When W on Cu's site in theta-CuAl2 in I4/mcm is calculated with r2SCAN (remark: not checked against measurements), the minimum principal component of the elastic dipole tensor (positive = expansive) is 6.9 eV, the second-largest principal component of the elastic dipole tensor (positive if the defect expands the lattice) is 7.6 eV and the largest principal value of the elastic dipole tensor (positive for lattice expansion) is 7.6 eV.